When Pt8V (space group I4/mmm) is calculated with r²SCAN, the bulk modulus is 267 GPa.

When GeTe (space group Pnma) is calculated with r2SCAN+rVV10, the net moment is 0.00 μB/atom.

We ran r²SCAN on Pd7Sc4Ge6 (space group Im-3m) and found that its bulk modulus is 134 GPa.

We ran r²SCAN on Be2BaP2 (space group I4/mmm) and found that its net moment is 0.00 μB/atom.

We ran r2SCAN+rVV10 on N2H8S5 (space group P2_1/c) and found that its net moment is 0.00 μB/atom.

When the (110) IrZr2 surface (space group I4/mcm) is calculated with r²SCAN, the work function is 3.39 eV.

When layered antiperovskite Li7O2Br3 is calculated with r²SCAN, the bulk modulus is 39 GPa.

We ran r2SCAN+rVV10 on the (110) surface of Pb3GeTe4 (space group Pm-3m) (remark: perhaps lowered by a distortion) and found that its surface energy is 0.37 J/m2.